Simulation summary

- tetragonal Ni3Co3Mg2C2 (space group P4mm): LDA formation energy -0.19 eV per atom
- cubic NiMnLa2O6 (space group Fm-3m): PBEsol formation energy -2.55 eV per atom
- cubic tin monoxide (SnO) (space group Fm-3m): LDA (remark: doubtful: it includes the strain energy of another functional's geometry) formation energy -1.04 eV per atom [experiment: SnO (P4/nmm): formation enthalpy = -286.2 kJ/mol (298 K)]
- rhombohedral BiTl (space group R-3m): r2SCAN (remark: doubtful: it includes the strain energy of another functional's geometry) formation energy 0.10 eV per atom